First-principles data

rutile GeO2 in P42/mnm, Rh on Ge's site, charge +1, spin 1, about D2h symmetry; DD-PBE0 on HSE06 geometries; sum of Ge atomic spin populations -0.01 electrons; sum of O atomic spin populations 0.92 electrons; sum of Rh atomic spin populations 1.09 electrons